{"compound": "Sr₂Sc₂(B₂O₅)(BO₃)₂", "space_group": "P1̄, no. 2", "method": "DFT-r2SCAN", "density [g/cm³]": 3.65, "energy above competing phases [meV/atom]": 0, "cohesive energy [eV/atom]": 6.73}
{"compound": "Sr₅Ag₂O₈", "space_group": "I4/mmm, no. 139", "method": "DFT-r2SCAN", "density [g/cm³]": 5.78, "energy above competing phases [meV/atom]": -12, "cohesive energy [eV/atom]": 4.62}